CCSD(T)//ωB97X-D3(BJ) predicts that Br⁺ fragment ion production via e⁻ + WBr₅ → WBr₄ + Br⁺ + 2e⁻ in the gas phase (remark: not checked against measurements) has a thermochemical reaction threshold ΔE(0 K) of 13.67 eV. ωB97M-V//ωB97X-D3(BJ) predicts that the gas-phase ion-pair formation e⁻ + Ga(NMe2)3 → Ga(NMe2)2⁺ + NMe2⁻ + e⁻ (remark: not checked against measurements) has a thermochemical reaction threshold ΔE(0 K) of 8.91 eV. PBE0-D3(BJ)//ωB97X-D3(BJ) predicts that the gas-phase dissociative ionization e⁻ + 4-ClC6H4NH2 → C6H5ClN⁺ (SMILES [NH]c1ccc(Cl)cc1) + H + 2 e⁻ (parent molecule: 4-chloroaniline) has a thermochemical reaction threshold ΔE(0 K) of 11.70 eV. r2SCAN-D4//ωB97X-D3(BJ) gives F⁺ fragment ion production via e⁻ + ZrF(OH)₂ → Zr(OH)₂ + F⁺ + 2e⁻ in the gas phase (remark: not checked against measurements; a ground state's spin is unsure) a thermochemical reaction threshold ΔE(0 K) of 24.47 eV. ωB97M-V//ωB97X-D3(BJ) gives the gas-phase dissociative ionization e⁻ + SiMe(NH2)3 → SiMe(NH2)2⁺ + NH2 + 2 e⁻ (remark: not checked against measurements) a thermochemical reaction threshold ΔE(0 K) of 10.12 eV. ωB97M-V//ωB97X-D3(BJ) gives the gas-phase dissociative ionization e⁻ + AlMe3(NMe3) → AlMe3 + NMe3⁺ + 2 e⁻ (remark: not checked against measurements) a thermochemical reaction threshold ΔE(0 K) of 8.90 eV. B2GP-PLYP-D3(BJ)//ωB97X-D3(BJ) predicts that the gas-phase dissociative ionization e⁻ + AuCl(PMe3) → AuCl⁺ + PMe3 + 2 e⁻ (remark: not checked against measurements) has a thermochemical reaction threshold ΔE(0 K) of 13.69 eV. ωB97M-V//ωB97X-D3(BJ) predicts that the gas-phase dissociative ionization e⁻ + AlH2(PH3) → AlH2⁺ + PH3 + 2 e⁻ (remark: not checked against measurements) has a thermochemical reaction threshold ΔE(0 K) of 7.46 eV. CCSD(T)//ωB97X-D3(BJ) gives the electron-induced dipolar dissociation of gaseous SiH₃O into O⁻ and SiH₃⁺ (parent molecule: siloxy radical) (remark: not checked against measurements) a thermochemical reaction threshold ΔE(0 K) of 11.21 eV. r2SCAN-D4//ωB97X-D3(BJ) gives the gas-phase dissociative electron attachment e⁻ + SiHCl2I → SiHClI⁻ + Cl (remark: not checked against measurements) a thermochemical reaction threshold ΔE(0 K) of 2.08 eV. CCSD(T)//ωB97X-D3(BJ) predicts that F-atom loss on electron ionization of gaseous SbF₃ (products: SbF₂⁺ + F + 2 e⁻) (remark: not checked against measurements) has a thermochemical reaction threshold ΔE(0 K) of 13.64 eV. r2SCAN-D4//ωB97X-D3(BJ) gives the gas-phase dissociative electron attachment e⁻ + CoI(CO)2 → Co(CO)2⁻ + I (remark: not checked against measurements; a ground state's spin is unsure) a thermochemical reaction threshold ΔE(0 K) of 1.71 eV. B2GP-PLYP-D3(BJ)//ωB97X-D3(BJ) gives the gas-phase dissociative ionization e⁻ + Ru(PhEt)(cod) → Ru(PhEt) + cod⁺ + 2 e⁻ (PhEt: ethylbenzene, cod: 1,5-cyclooctadiene) (remark: not checked against measurements; the double hybrid and the other functionals disagree) a thermochemical reaction threshold ΔE(0 K) of 12.78 eV. r2SCAN-D4//ωB97X-D3(BJ) predicts that the gas-phase dissociative electron attachment e⁻ + GeMeCl2 → GeCl2⁻ + CH3 (remark: not checked against measurements) has a thermochemical reaction threshold ΔE(0 K) of -0.29 eV. CCSD(T)//ωB97X-D3(BJ) predicts that the dissociative attachment process e + ZrClI → Cl⁻ + ZrI in the gas phase (remark: not checked against measurements; a ground state's spin is unsure) has a thermochemical reaction threshold ΔE(0 K) of 1.90 eV. PBE0-D3(BJ)//ωB97X-D3(BJ) predicts that the gas-phase dissociative ionization e⁻ + VCp2 → VCp + Cp⁺ + 2 e⁻ (remark: not checked against measurements) has a thermochemical reaction threshold ΔE(0 K) of 13.21 eV. ωB97M-V//ωB97X-D3(BJ) gives the gas-phase dissociative electron attachment e⁻ + SbS2 → SbS + S⁻ (remark: not checked against measurements) a thermochemical reaction threshold ΔE(0 K) of 0.21 eV. CCSD(T)//ωB97X-D3(BJ) predicts that the gas-phase dissociative electron attachment e⁻ + AsHPh → AsH + Ph⁻ (remark: not checked against measurements) has a thermochemical reaction threshold ΔE(0 K) of 1.93 eV. ωB97M-V//ωB97X-D3(BJ) predicts that OH⁻ formation from VO(OH)₂ by gas-phase DEA with loss of neutral VO(OH) (remark: not checked against measurements; unsure, as CCSD(T) disagrees) has a thermochemical reaction threshold ΔE(0 K) of 2.86 eV. r2SCAN-D4//ωB97X-D3(BJ) predicts that the gas-phase dissociative ionization e⁻ + InClBr2 → InBr2⁺ + Cl + 2 e⁻ (remark: not checked against measurements) has a thermochemical reaction threshold ΔE(0 K) of 11.50 eV. PBE0-D3(BJ)//ωB97X-D3(BJ) predicts that dissociative electron attachment to gas-phase Ru(O₂CH)₃ producing Ru(O₂CH)₂⁻ and O₂CH (remark: not checked against measurements; a ground state's spin is unsure) has a thermochemical reaction threshold ΔE(0 K) of 1.89 eV. PBE0-D3(BJ)//ωB97X-D3(BJ) predicts that the gas-phase ion-pair formation e⁻ + SnMe2Br → SnMe2⁺ + Br⁻ + e⁻ (remark: not checked against measurements) has a thermochemical reaction threshold ΔE(0 K) of 6.87 eV. PBE0-D3(BJ)//ωB97X-D3(BJ) predicts that the gas-phase dissociative ionization e⁻ + Al(NEtMe2) → Al⁺ + NEtMe2 + 2 e⁻ (remark: not checked against measurements) has a thermochemical reaction threshold ΔE(0 K) of 6.83 eV. B2GP-PLYP-D3(BJ)//ωB97X-D3(BJ) predicts that the gas-phase dissociative ionization e⁻ + ZrCp(NMe2) → Zr(NMe2)⁺ (rearranged) + Cp + 2 e⁻ (remark: not checked against measurements) has a thermochemical reaction threshold ΔE(0 K) of 10.22 eV.